At the HISS+SOC level, the (110) surface of La3Zn2Al [P4/mmm] (10.4 Å film) shows an electron work function of 3.0 eV.

At the hybrid DFT (HSE06) level, a P(Sb) center (5-fold site) in Sr2Ir4SnSb3 [C222] (1 in every 9 substituted) shows a near-Fermi-level density of states (DOS, window half-width ≈ 0.4 eV) of 0.436 states/eV per atom.

At the MEAM (force field) level, MnFeCoNi (11-20) [P3m1] (3.7 Å thick film) shows a surface energy σ of 2.0 J/m^2.

According to hybrid DFT (HSE06), the (101) surface of ZrCr2Al4 [I4/mmm] (7.9 Å film) has a calculated electronic band gap of 0.0 eV.

According to optB86b-vdW, a Ni(i)^0 center in Ni2AgTe3 [P-3m1] (36-atom simulation cell, with respect to the elemental phases) (remark: doubtful: it includes the strain energy of another functional's geometry) has a formation enthalpy of 0.0 eV.

At the r2SCAN+SOC level, a W(Nb) center in NbSi2 [P3112] (1 in every 9 substituted) shows a near-Fermi-level density of states (DOS, window half-width ≈ 0.4 eV) of 0.298 states/eV per atom.

According to DFT (LDA), Rh3Ni (1 1 1) [Pm-3m] (8.6 Å thick film) (remark: doubtful) has an electron work function of 5.4 eV.

According to DFT (r2SCAN), Ga2AlAs3 (1 0 0) [C2] (6.0 Å thick film) has an IP of 5.3 eV.

At the BEEF-vdW level, a sheet of CaMnCl4 [P2/m] (2 layers) shows a magnetization M of 0.8 μB/atom.

At the DFT (r2SCAN) level, an In(Zn) center in Rb2CaZn2S4 [C2/m] (1 in every 8 substituted) shows an a of 15.34 Å, a length of lattice vector b of 4.094 Å, a lattice constant c of 7.780 Å, an average of the 4 shortest interatomic distances from the doping site of 2.632 Å and a ΔV/V (per-atom volumes) of 2.350 %.

According to LDA (VWN), TaMo2 (1 1 0) [P4/mmm] (9.0 Å thick film) (remark: doubtful: it includes the strain energy of another functional's geometry) has a surface energy σ of 3.2 J/m^2.

According to r2SCAN+D3(BJ), ZrSHBr [R3m] has a volume per atom of 18 Å³/atom.

According to DFT (r2SCAN), Ba6SbAsCl2Br4 [I4/mmm] has a calculated electronic band gap of 1.2 eV.

At the hybrid DFT (HSE06) level, Ti3Ir2Zn3 (10-10) [P-62m] (18.1 Å thick film) shows an electron work function of 4.1 eV.

According to SCAN+rVV10, KInI3 [R3] has a calculated electronic band gap of 1.1 eV.

At the PET-OMat-S (machine-learned potential) level, a neutral Al vacancy (next to 3 P and 1 Sb) in Al2PSb [R3m] (72-atom cell, from the pure elements) shows a formation enthalpy of 2.5 eV.

At the PBEsol+DMFT level, Y15RuO24 [R-3] shows a largest paramagnetic-state d-shell local moment at long times of 0.985 μ_B and a maximum instantaneous local moment of a d shell of 1.384 μ_B.

According to AM05, a V(Pt)^0 center in Rb2PdPtO4 [Pm] (32-atom simulation cell, with respect to the elemental phases) (remark: doubtful: it includes the strain energy of another functional's geometry) has a formation enthalpy of 3.1 eV.

At the HISS level, Zr2Sn [P63/mmc] shows a calculated electronic band gap of 0.0 eV.

At the DFT-PBEsol level, Li3ClI2 [Imm2] shows a formation energy per atom of -1.5 eV atom⁻¹.

At the r2SCAN+rVV10 level, K2Na2SSe [P4mm] shows a calculated largest energy gap near the Fermi level of 2.842 eV and a calculated energy gap between occupied and unoccupied states of 2.842 eV.

According to DFT-PBEsol, a neutral C vacancy (site 3 of 3) in Nb2Ti3C5 [R-3m] (40-atom cell, from the pure elements) has a formation enthalpy of 0.7 eV.

At the optPBE-vdW level, a Ta(Ti)^0 center (site 3 of 3) in Ti3Ta4SiC4 [P3m1] (48-atom simulation cell, with respect to the elemental phases) (remark: doubtful: it includes the strain energy of another functional's geometry) shows a formation enthalpy of 0.7 eV.

At the DFT (r2SCAN) level, a Sn(Ga) center in TaMn2Ga [P4/mmm] (1 in every 8 substituted) (remark: doubtful: the cells may be in different spin or electronic states, so their differences needn't come from the stated change) shows a near-Fermi-level density of states (DOS, window half-width ≈ 0.4 eV) of 0.573 states/eV per atom, a spin polarization around the Fermi energy of 17.04 %, a total spin moment ms of the cell of 34.65 μ_B and a maximum site-projected spin moment of 2.963 μ_B.

At the PET-MAD-S 1.6 (machine-learned potential) level, V4Ru4Ir5 [I4/m] shows a bulk modulus of 268 GPa.

According to hybrid DFT (HSE06), K2MgSnTe4 [I-42m] has a volume per atom of 35 Å³/atom.

At the PET-OMAD-S (machine-learned potential) level, an Y(Ca) center in CaSc2Pt3 [P4/mmm] (1 in every 4 substituted) shows a substitutional energy of -0.5 eV.

According to HSE06+D3(BJ), a 2D sheet of In2S3 [Pbam] (N = 2 layers) has a calculated electronic band gap of 2.5 eV. Experimentally, bulk In2S3 (I41/amd) has a band gap of 2.1 eV.

At the DFT-PBEsol level, a W(Mo) center in FeMoO4 [F-43m] (1 in every 4 substituted) shows a near-Fermi-level density of states (DOS, window half-width ≈ 0.4 eV) of 0.376 states/eV per atom, a spin polarization around the Fermi energy of -100 %, a total spin moment ms of the cell of 16 μ_B and a maximum site-projected spin moment of 3.274 μ_B.

According to HISS, MgRuGa (1 0 0) [Amm2] (6.3 Å thick film) has a calculated electronic band gap of 0.0 eV.

At the DFT-PBEsol level, Mo substituting for Ti in LiNbO3-type MgTiO3 [R3c] (1 in 8) shows a calculated largest energy gap near the Fermi level of 2.624 eV and a calculated energy gap between occupied and unoccupied states of 0.000 eV. Experiment gives undoped MgTiO3 (geikielite, R-3) a band gap of 3.7 eV.

According to MACE-MPA-0 (machine-learned potential), ScZrCoSi2 [C2/m] has a volume per atom of 16 Å³/atom.